{"compound": "bare TiN(100)", "system": "reaction [C6H6N]* + NiCp2 → C5H5* + [C6H6N]Ni(C5H5) (NiCp2 = bis(cyclopentadienyl)nickel) at a full inhibitor layer of aniline (bound by aniline → C6H6N* + ½ H2; 4.5 per nm²), 1.78 nm² cell, gas at 10 Pa", "method": "transition-state theory on r2SCAN+rVV10", "remark": "not checked against measurements; a structure isn't fully relaxed; from a constrained structure, not a true saddle; its electronic state is in doubt; with estimated vibrations", "Arrhenius activation energy of the reaction from the adsorbed state (250 °C) [eV]": 4.31, "log10 of the prefactor of the reaction from the adsorbed state in s⁻¹ (250 °C)": 12.9, "log10 of the rate constant of the reaction from the adsorbed state in s⁻¹ (250 °C)": -28.6}
{"compound": "bare W(110) slab", "system": "reaction Si(OH)(OtBu)3 → Si(OtBu)3* + OH* (Si(OH)(OtBu)3 = tris(tert-butoxy)(hydroxy)silane) at a full inhibitor layer of butanethiol (bound by BuSH → C4H9S* + ½ H2; 6.1 per nm²), less one molecule per cell,, 1.48 nm² cell, gas at 10 Pa", "method": "transition-state theory on r2SCAN+rVV10", "remark": "not checked against measurements; a surface atom is drawn up, over an unknown barrier; from a constrained structure, not a true saddle; its electronic state is in doubt; the reference layer relaxed to a lower form; with estimated vibrations", "log10 of the prefactor of the reaction from the adsorbed state in s⁻¹ (250 °C)": 11.5, "log10 of the rate constant of the reaction from the adsorbed state in s⁻¹ (250 °C)": -58.8}
{"compound": "bare Cu(111) slab", "system": "reaction [C2H2N3]* + Ru(tmm)(CO)3 → [C2H2N3]Ru(tmm)(CO)2* + CO (Ru(tmm)(CO)3 = tricarbonyl(trimethylenemethane)ruthenium) at a full inhibitor layer of 1,2,4-triazole (bound by triazole → C2H2N3* + ½ H2; 5.4 per nm²), 1.48 nm² cell", "method": "r2SCAN+rVV10", "remark": "not checked against measurements", "reaction energy (from the separated reactants to the adsorbed products) [eV]": 0.23, "reaction energy (from the separated reactants to the separated products) [eV]": 0.53}
{"compound": "aminated monoclinic HfO2(001), with 3.8 bridging NH2 and 3.8 bridging OH per nm²", "system": "reaction C4H9S* + H* → BuSH at a full inhibitor layer of butanethiol (bound by BuSH + NH2* → C4H9S* + NH3; 3.8 per nm²), 1.06 nm² cell", "method": "transition-state theory on r2SCAN+rVV10", "remark": "this method missed its lab check on layers' densities and losses; a lower path may exist; the slab has a lower form", "Arrhenius activation energy of the forward reaction (250 °C) [eV]": 0.99, "log10 of the prefactor of the forward reaction in s⁻¹ (250 °C)": 13.7, "log10 of the rate constant of the forward reaction in s⁻¹ (250 °C)": 4.2, "log10 of the reverse rate constant in s⁻¹ (250 °C)": 8.3}
{"compound": "amorphous WO3 with 4.1 OH per nm² (a model of tungsten's native oxide)", "system": "reaction Ru(PhEt)(Et-chd) → Ru(PhEt)* + Et-chd (Ru(PhEt)(Et-chd) = (1-ethyl-1,4-cyclohexadiene)(ethylbenzene)ruthenium), 1.46 nm² cell, gas at 10 Pa", "method": "transition-state theory on r2SCAN+rVV10", "remark": "this method missed its lab check on sticking probabilities; a lower path may exist; an electron probably moves on adsorption; an upper limit; crowded by its periodic images; from a constrained structure, not a true saddle; one patch of a glass that a learned potential made; the adsorbed molecule is an ion; with estimated vibrations", "Arrhenius activation energy of the reaction from the adsorbed state (250 °C) [eV]": 1.04, "log10 of the prefactor of the reaction from the adsorbed state in s⁻¹ (250 °C)": 12.4, "log10 of the rate constant of the reaction from the adsorbed state in s⁻¹ (250 °C)": 2.4}
{"compound": "bare Ru(0001) slab", "system": "reaction [C4H7O]* + HfCp2Me2 → Me* + [C4H7O]Hf(C5H5)2Me* (HfCp2Me2 = bis(cyclopentadienyl)dimethylhafnium) at a full inhibitor layer of butanal (bound by butanal → C4H7O* + ½ H2; 3.8 per nm²), less one molecule per cell,, 1.57 nm² cell", "method": "optB88-vdW//r2SCAN+rVV10", "remark": "not checked against measurements; from a constrained structure, not a true saddle", "transition-state energy (relative to the separated reactants) [eV]": -0.84, "activation barrier (from the adsorbed state) [eV]": 0.23}
{"compound": "amorphous SiO2 with 4.1 OH/nm²", "system": "reaction O-H* + Ru(EtCp)2 → O-Ru(EtCp)* + EtCpH (Ru(EtCp)2 = bis(ethylcyclopentadienyl)ruthenium) at a full inhibitor layer of benzotriazole (bound by benzotriazole + OH* → C6H4N3* + H2O; 2.1 per nm²), less one molecule per cell,, 1.45 nm² cell, gas at 10 Pa", "method": "transition-state theory on HSE06-D3(BJ)//r2SCAN+rVV10", "remark": "not checked against measurements; one patch of a glass that a learned potential made; the reference layer relaxed to a lower form; the slab has a lower form; with estimated vibrations", "log10 of the rate constant of desorption of the gaseous product in s⁻¹ (250 °C)": 6.3, "log10 of the reaction probability per collision (250 °C)": -15.3}
{"compound": "a-Si3N4 surface bearing 4.3 NH2 groups and 4.3 NH groups per nm²", "system": "reaction N-H* + Mn(iPr-amd)2 → N-Mn(iPr-amd)* + HiPr-amd (Mn(iPr-amd)2 = bis(N,N'-diisopropylacetamidinato)manganese), 2.33 nm² cell, gas at 10 Pa", "method": "transition-state theory on r2SCAN+rVV10", "remark": "this method missed its lab check on sticking probabilities; a higher saddle may lie on the way; its edge-sharing tetrahedra may be unusually reactive; one patch of a glass that a learned potential made; the adsorbed molecule has a nearly broken bond; the slab has a lower form", "Arrhenius activation energy of the reaction from the adsorbed state (250 °C) [eV]": 0.10, "log10 of the prefactor of the reaction from the adsorbed state in s⁻¹ (250 °C)": 12.9, "log10 of the rate constant of the reaction from the adsorbed state in s⁻¹ (250 °C)": 12.0}
{"compound": "Mo(110), with half a layer of O in threefold hollows (2×1)", "system": "MoCl5 adsorbed, 1.12 nm² cell, gas at 10 Pa", "method": "transition-state theory on optB88-vdW//r2SCAN+rVV10", "remark": "not checked against measurements; includes a rearrangement of the surface; the adsorbed molecule has a nearly broken bond", "log10 of the equilibrium fractional coverage by the intact molecule, ignoring reactions (250 °C)": 0.0}